Computed values

Compound, Case, Functional, Remark, Result
Mo substituting for one Si atom at a depth of 3.4 Å in Si/Ti-terminated TiSi(210), unit-cell axes b < c < a, r²SCAN+rVV10 on rescaled rev-vdW-DF2 geometries, the same calculation in rev-vdW-DF2 missed its lab check on pure metals, substitutional energy of Mo at the Si site (μ_Mo and μ_Si from the pure solids) 2.93 eV; ΔE_seg (this site minus the equivalent site at 5.0 Å depth) -0.07 eV
Zr substituting for one Pd atom at a depth of 1.9 Å in Pd(100), -, r²SCAN+rVV10 on rescaled rev-vdW-DF2 geometries, the same calculation in rev-vdW-DF2 missed its lab check on pure metals, substitutional energy of Zr at the Pd site (μ_Zr and μ_Pd from the pure solids) -4.38 eV; ΔE_seg (this site minus the equivalent site at 3.9 Å depth) -0.27 eV